First-principles data

tetragonal ordered Hg0.75Zn0.25S [I-42m, #121] by DD-r2SCANH with spin-orbit coupling → offset of the lowest direct gap above the band gap computed with DD-r²SCANH 0.00 eV
monoclinic AgNa5Ge2S7 [C2/c, #15] by DD-r2SCANH with spin-orbit coupling → offset of the lowest direct gap above the band gap computed with DD-r²SCANH 0.00 eV
monoclinic strontium scandium oxide (Sr2Sc2O5) [C2/m, #12] by DD-r2SCANH with spin-orbit coupling → offset of the lowest direct gap above the band gap computed with DD-r²SCANH 0.02 eV
cubic cadmium beryllium selenide (Cd3BeSe4) [P-43m, #215] by DD-r2SCANH with spin-orbit coupling → offset of the lowest direct gap above the band gap computed with DD-r²SCANH 0.00 eV
tetragonal CuSrSF [P4/nmm, #129] by DD-r2SCANH with spin-orbit coupling → offset of the lowest direct gap above the band gap computed with DD-r²SCANH 0.00 eV
tetragonal magnesium indium tin nitride (MgIn2SnN4) [I-42m, #121] by DD-r2SCANH with spin-orbit coupling → offset of the lowest direct gap above the band gap computed with DD-r²SCANH 0.00 eV
SrYCuTe3 [Cmcm] by DD-r2SCANH with spin-orbit coupling → offset of the lowest direct gap above the band gap computed with DD-r²SCANH 0.34 eV
trigonal magnesium beryllium arsenide (MgBe2As2) [P-3m1, #164] by DD-r2SCANH with spin-orbit coupling → offset of the lowest direct gap above the band gap computed with DD-r²SCANH 2.12 eV
trigonal BaMg2P2O8 [P-3, #147] by DD-r2SCANH with spin-orbit coupling → offset of the lowest direct gap above the band gap computed with DD-r²SCANH 0.00 eV
corundum-type Ta2Mg4O9 by DD-r2SCANH with spin-orbit coupling → offset of the lowest direct gap above the band gap computed with DD-r²SCANH 0.00 eV
La3B2N5 [P21/c] by DD-r2SCANH with spin-orbit coupling → offset of the lowest direct gap above the band gap computed with DD-r²SCANH 0.08 eV
RbPt2S3 [R-3m] by DD-r2SCANH with spin-orbit coupling → offset of the lowest direct gap above the band gap computed with DD-r²SCANH 0.00 eV
tetragonal ZnCN2 [I-42d, #122] by DD-r2SCANH with spin-orbit coupling → offset of the lowest direct gap above the band gap computed with DD-r²SCANH 0.43 eV
monoclinic zinc tantalum oxide (Zn3Ta2O8) [C2/c, #15] by DD-r2SCANH with spin-orbit coupling → offset of the lowest direct gap above the band gap computed with DD-r²SCANH 0.01 eV
monoclinic ordered Mg0.75Zn0.25O [Cm, #8] by DD-r2SCANH with spin-orbit coupling → offset of the lowest direct gap above the band gap computed with DD-r²SCANH 0.00 eV
BeSiAsP [Cc] by DD-r2SCANH with spin-orbit coupling → offset of the lowest direct gap above the band gap computed with DD-r²SCANH 0.00 eV
tetragonal silver aluminum tin sulfide (AgAlSnS4) [I-4, #82] by DD-r2SCANH with spin-orbit coupling → offset of the lowest direct gap above the band gap computed with DD-r²SCANH 0.12 eV
NaTa3O8 [C2/c] by DD-r2SCANH with spin-orbit coupling → offset of the lowest direct gap above the band gap computed with DD-r²SCANH 0.11 eV
NdGaO3 [Pnma] by DD-r2SCANH (remark: 4f levels left out) → offset of the lowest direct gap above the band gap computed with DD-r²SCANH 0.07 eV
orthorhombic strontium gallium oxide (Sr2Ga2O5) [Pbca, #61] by DD-r2SCANH with spin-orbit coupling → offset of the lowest direct gap above the band gap computed with DD-r²SCANH 0.00 eV
rhombohedral BiAgP2Se6 [R-3, #148] by DD-r2SCANH with spin-orbit coupling → offset of the lowest direct gap above the band gap computed with DD-r²SCANH 0.00 eV
monoclinic Nb2SrO6 by DD-r2SCANH with spin-orbit coupling → offset of the lowest direct gap above the band gap computed with DD-r²SCANH 0.00 eV
rhombohedral strontium hafnium oxide (Sr2Hf7O16) [R-3, #148] by DD-r2SCANH with spin-orbit coupling → offset of the lowest direct gap above the band gap computed with DD-r²SCANH 0.23 eV
monoclinic potassium tin selenide (K2Sn2Se5) [C2/c, #15] by DD-r2SCANH with spin-orbit coupling → offset of the lowest direct gap above the band gap computed with DD-r²SCANH 0.13 eV
trigonal ordered In0.5Al0.5N [P3m1, #156] by DD-r2SCANH with spin-orbit coupling → offset of the lowest direct gap above the band gap computed with DD-r²SCANH 0.00 eV
orthorhombic-II HfO2 by DD-r2SCANH with spin-orbit coupling → offset of the lowest direct gap above the band gap computed with DD-r²SCANH 0.00 eV
tetragonal Li3NaSiO4 [I4/m, #87] by DD-r2SCANH → offset of the lowest direct gap above the band gap computed with DD-r²SCANH 0.12 eV
tetragonal magnesium aluminum tin nitride (MgAl2SnN4) [I-42m, #121] by DD-r2SCANH with spin-orbit coupling → offset of the lowest direct gap above the band gap computed with DD-r²SCANH 0.00 eV
monoclinic SiSeS [P21/c, #14] by DD-r2SCANH with spin-orbit coupling → offset of the lowest direct gap above the band gap computed with DD-r²SCANH 0.02 eV
rhombohedral ordered Mg0.8Hg0.2S [R3m, #160] by DD-r2SCANH with spin-orbit coupling → offset of the lowest direct gap above the band gap computed with DD-r²SCANH 0.00 eV
tetragonal Al2Ba4NaB8O18Cl3 [P42nm, #102] by DD-r2SCANH with spin-orbit coupling → offset of the lowest direct gap above the band gap computed with DD-r²SCANH 0.00 eV
orthorhombic cesium lanthanum magnesium telluride (CsLaMgTe3) [Cmcm, #63] by DD-r2SCANH with spin-orbit coupling → offset of the lowest direct gap above the band gap computed with DD-r²SCANH 0.12 eV